Within r2SCAN+rVV10, C10H3Cl6NO (No. 4) is found to have an energy of formation of -0.13 eV per atom.
Hf3Se (Cmcm) was studied in DFT-r2SCAN, where its energy of formation equals -0.64 eV per atom.
Rb2Tl2PoO6 (No. 12) was studied in DFT-r2SCAN, where its energy of formation equals -1.11 eV per atom.
Within DFT-r2SCAN, Mg3Ir2In3 (No. 189) is found to have an energy of formation of -0.27 eV per atom.
Within DFT-r2SCAN, Mg8GaSn2 (No. 12) is found to have an energy of formation of -0.09 eV per atom.
Ba4O3 (No. 166) was studied in r2SCAN+rVV10, where its energy of formation equals -2.38 eV per atom.
CdPdF4 (I4/mcm) was studied in DFT-r2SCAN, where its energy of formation equals -1.93 eV per atom.
LuAg3Cl6 (No. 148) was studied in r2SCAN+rVV10, where its energy of formation equals -1.43 eV per atom.
Y5SeS5 (No. 12) was studied in DFT-r2SCAN, where its energy of formation equals -2.30 eV per atom.
Within DFT-r2SCAN, Gd6NiSi2S14 (No. 143) is found to have an energy of formation of -1.82 eV per atom.
Within r2SCAN+rVV10, Na4Dy3ScTe8 (No. 166) is found to have an energy of formation of -1.52 eV per atom.
Within DFT-r2SCAN, ScAg8In2 (No. 12) is found to have an energy of formation of -0.08 eV per atom.
Rb4NaMg3F12 (No. 229) was studied in DFT-r2SCAN, where its energy of formation equals -3.23 eV per atom.
Within DFT-r2SCAN, Ti2RuIr (P4/mmm) is found to have an energy of formation of -0.87 eV per atom.
Pb2CdO2ICl (No. 8) was studied in r2SCAN+rVV10, where its energy of formation equals -1.26 eV per atom.
Within r2SCAN+rVV10, KTlCaBr6 (P-31c) is found to have an energy of formation of -1.46 eV per atom.
BaFeCr2O8 (No. 12) was studied in r2SCAN+U, where its energy of formation equals -2.08 eV per atom.
gallium tantalate (GaTaO4) (No. 60) was studied in DFT-r2SCAN, where its energy of formation equals -2.67 eV per atom.
Within DFT-r2SCAN, MnPt4Al3 (R-3m) is found to have an energy of formation of -0.94 eV per atom.
Sc4TiZn5 (No. 123) was studied in DFT-r2SCAN, where its energy of formation equals -0.36 eV per atom.
Co2Ni3Pt3 (No. 71) was studied in DFT-r2SCAN, where its energy of formation equals -0.11 eV per atom.
Within r2SCAN+U, Fr3MoF7 (No. 127) is found to have an energy of formation of -2.94 eV per atom.
Fr3Sn2Br7 (No. 139) was studied in r2SCAN+rVV10, where its energy of formation equals -1.44 eV per atom.
Within DFT-r2SCAN, Ca3AuSi2 (No. 14) is found to have an energy of formation of -0.61 eV per atom.